| Crystal | Symmetry | Functional | Phonon energy at which the cumulative resistivity at 77 K reaches 50% of its total [meV] |
|---|---|---|---|
| Bi2CoHf6 | P-62m | PBEsol with spin–orbit coupling | 7.6 |
| Ba5Al5Sn | P-6m2 | PBEsol with spin–orbit coupling | 9.0 |
| Th3P4-type La3Te4 | - | PBEsol with spin–orbit coupling | 9.7 |
| HoIrSn | P-62m | r²SCAN | 9.5 |
| Zr5CSb3 | P63/mcm | PBEsol with spin–orbit coupling | 14 |
| Cu3Au-type Pt3Ti | - | r²SCAN | 13 |
| Ti7TaN8 | Fm-3m | PBEsol with spin–orbit coupling | 24 |
| Mg3Co2Ga7 | C2/c | GGA-PBEsol | 14 |
| AlHf4As | I422 | r²SCAN | 13 |
| TiP-type ZrAs | - | r²SCAN | 17 |
| rock salt YP | Fm-3m | r²SCAN | 30 |
| AlB2 | P6/mmm | r²SCAN | 27 |